Within optB88-vdW//rev-vdW-DF2, Mo(PF)F adsorbed on Mo(110) (remark: the same calculation in rev-vdW-DF2 missed its lab check) is found to have an E_f (vs. Mo(s), HF(g), PH3(g), H2(g)) of -3.28 eV.

Within optB88-vdW//rev-vdW-DF2, SiH2OH adsorbed on Ru(0001) (remark: the same calculation in rev-vdW-DF2 missed its lab check; a bond is so stretched that an adsorbate may be little more than its pieces; some starts fell apart, so it may be short-lived) is found to have an energy of formation from H2O(g), SiH4(g) and H2(g) of -3.10 eV.

Within DD-PBE0, substitutional F at the O site in amorphous InGaZnO4 quenched at 3 K/ps (E_F = E_C, μ = ½E(F2) and ½E(O2), site with original d(O–Ga) = 1.87 Å, d(O–Zn) = 2.06 Å, d(O–In) = 2.12 Å) (remark: a learned potential made the glass; not checked against measurements; one site in one model; includes a lasting rearrangement of the glass) is found to have a formation energy of the defect in the +1 charge state of -0.76 eV.